DFT results

Task: estimate the DD-PBE0 result for an O vacancy holding one H in amorphous In-Ga-Zn oxide (In:Ga:Zn = 2:1:3) (mean over sites) (remark: a learned potential made the glass; not checked against measurements; leaves out levels buried in the valence band, so may be too shallow; some of its traps are shallow in r2SCAN, and may ionise in a larger cell).
Answer: Ed − EC (filled KS defect level), q = -1 -1.36 eV

Task: estimate the DFT-r2SCAN result for an O atom (bonded to 3 In; 3.08 Å from the defect) (the higher in shift of 2 such) at an O vacancy holding one H (charge -1; as H on metal; the missing O was bonded to 3 In; nearest metals In at 2.1 Å, In at 2.4 Å, In at 2.5 Å, In at 3.2 Å and In at 3.6 Å) in In2O3 (amorphous) (remark: not checked against measurements; a learned potential made the glass; it may ionize in a larger cell; metals trap two of the electrons, and in HSE06 such forms are almost never as stable as charge +1; includes a lasting rearrangement of the glass; without the cell's charged background, about 0.2 eV higher per unit of positive charge; with the core hole its sign may differ).
Answer: initial-state O 1s binding energy relative to the average for oxygen in the defect-free film -0.15 eV and initial-state O 1s core-level shift (CLS) from the same atom's binding energy in the pristine structure -0.38 eV

Task: estimate the B2GP-PLYP-D3(BJ)//ωB97X-D3(BJ) result for the gas-phase dissociative ionization e⁻ + Sn(tBu)(NMe2)3 → Sn(NMe2)3⁺ + tBu + 2 e⁻ (remark: not checked against measurements).
Answer: thermochemical threshold at 0 K 8.47 eV

Task: estimate the r²SCAN+rVV10 result for a freestanding HfO2 membrane with (001) faces and 6 cation layers, derived from the polar oIII polymorph (Pca2_1) (polar axis c, with 1 × (3 O replaced by 2 N) on each face per 26 Å² cell, faces named by its polarization as cut) (remark: not checked against measurements).
Answer: polymorph energy of the bulk from which the slab was cut, measured from the monoclinic (P21/c) bulk 44.8 meV per cation

Q: What does ωB97X-D3(BJ) give for gaseous InMe2Cl⁺ (doublet, cation of: chlorodimethylindium)?
A: The ZPE is 1.929 eV.

Task: estimate the r²SCAN-D4//ωB97X-D3(BJ) result for the gas-phase reaction Si(OCH3)3(CH2CH2CH3) + SiH(OSiH3)3 → SiH(OCH3)2(CH2CH2CH3) + Si(OCH3)(OSiH3)3 (second reactant: a molecular model of a hydride; surface modeled: silica) (remark: not checked against measurements).
Answer: enthalpy change of the reaction at 298 K -0.7 kJ mol⁻¹

Q: What does r²SCAN+rVV10 give for layered hexagonal (held flat) GaN with Hf on 18.8% of the cation sites and compensating vacancies on 6.25% of the cation sites (stress-free, one quasi-random Ga36Hf9N48 cell)?
A: The mean Bader net atomic charge on gallium is 1.69 e, the mean Bader net atomic charge on hafnium is 2.37 e and the mean Bader net atomic charge on nitrogen is -1.71 e.

Task: estimate the RPBE//r²SCAN+rVV10 result for the reaction HF(g) → HF(surface, split or whole) on restructured surface of fluorine-containing amorphous SiO2 following uptake of 5.5 HF per nm² (periodic surface cell, 1.45 nm² in area) (remark: not checked against measurements; a rebuilt layer, which a real surface needn't reach; one patch of a glass that a learned potential made).
Answer: average reaction energy from zero to this coverage -0.55 eV and interval-averaged reaction energy (coverage from 4.1/nm² to the current coverage) -0.71 eV

Task: estimate the PBE0-D3(BJ) on r²SCAN+rVV10 geometries result for one Kr atom in sp²-bonded amorphous BN (in a ring of 6 B and 6 N atoms at the bottleneck of a single cell, with a closest contact of 2.45 Å (Kr–B), centered 1.77 Å from the nearest atom in the unperturbed amorphous structure) (remark: not checked against measurements; the glass is a bond-switching model).
Answer: permeation barrier (highest point on the lowest-barrier path through the glass, relative to the free gas) 5.88 eV and percolation barrier for diffusion through the glass, measured from the deepest site 6.25 eV

Task: estimate the r²SCAN ΔSCF on r²SCAN+rVV10 geometries result for a W atom (in F5W; bonded to 5 F, and to 2 Mo of the surface) of the adsorbed product of the step WF6 → WF5* + F* on pristine Mo(110) (coverage 0.89 × 10¹⁴ cm⁻²) (remark: not checked against measurements; the product may have lower forms; less sure for a transition metal in a compound).
Answer: XPS chemical shift of W 4f7/2 vs. W bonded to 6 F in WF6(g) (adsorbate-free surface work function added) -8.36 eV, initial-state (IS) shift of the W 4f7/2 core-electron binding energy from that of W attached to 6 F in gaseous WF6, corrected by adding the adsorbate-free surface's work function -3.79 eV and W 4f7/2 binding-energy shift due to final-state effects, relative to tungsten bonded to 6 fluorine atoms in gaseous WF6, after adding the work function of the surface without adsorbates -4.57 eV

Q: What does ωB97M-V/C-PCM//B3LYP-D4 with no outer waters and a literature proton hydration energy give for the aqueous equilibrium [Hf(OH)4(H2O)2] + NO3⁻ + H⁺ ⇌ [Hf(NO3)(OH)3(H2O)3] (ligand, in any protonation state: nitrate) (remark: not checked against measurements, and ωB97M-V/SMD's mean absolute error on binding constants is 8.1 log units)?
A: The log K at 25 °C is -0.3.

Q: What does HSE06 ΔSCF on r²SCAN+rVV10 geometries give for a C atom (in C3H9Si; bonded to 3 H and Si; one of 3 alike) of the adsorbed product of the step Si-H* + SiMe3(NMe2) → Si-SiMe3* + HNMe2 on Si0.5Ge0.5(100)-(2×1), with one H on each dimer atom (coverage 0.82 per nm²) (remark: its lab check passed, but had no case like this; one random arrangement of the alloy; the product may have lower forms)?
A: The C 1s BE (vs. E_vac of the adsorbate-free surface, one-point calibration to experiment) is 288.75 eV.